crystal & space group & theory & average distance from the Br site to its 2 nearest neighbors [angstrom] \\
\hline
C10H10F6BrN2P & C2/m & HSE06+D3 & 2.079 \\
NaO$_2$Br & C2/c & DFT (PBEsol) & 1.747 \\